Simulation summary

HISS gives interstitial H in amorphous In-Nb-O with an In/Nb atomic ratio of 5/1 (average over sites) (remark: a learned potential made the glass; not checked against measurements; some of its traps are shallow in r2SCAN, and may ionise in a larger cell) a reaction energy ΔE for converting the hydride to OH beside two trapped electrons in the -1 charge state of -0.52 eV.